InGaZnO4 quenched into the amorphous state at 270 K ps⁻¹, O atom (bonded to 1 In, 1 Ga and 2 Zn; 2.81 Å from the defect) at an O vacancy holding one H (charge +1; as H on metal; the missing O was bonded to 1 In, 1 Ga and 2 Zn; nearest metals Ga at 1.9 Å, Zn at 2.0 Å, In at 2.1 Å, Zn at 2.6 Å and Ga at 3.5 Å) | LAK on r2SCAN geometries (remark: such values missed their lab check; a learned potential made the glass) | quadrupole coupling C_Q of ¹⁷O -2.89 MHz
α-cristobalite SiO2(101) surface with 4.9 single silanol groups per nm², ordered monolayer of the silanetriol C4H12O3Si (O-H* + R-Si(OH)3 → O-Si(OH)2R* + H2O, R = butyl), coverage 4.9 molecules nm⁻², 2 per surface cell | r2SCAN+rVV10 on rev-vdW-DF2 geometries (remark: this kind of calculation missed its lab check; such changes were mostly too negative; the silanes aren't cross-linked) | change in work function on coating (the step in the vacuum level, with no band bending) -0.13 eV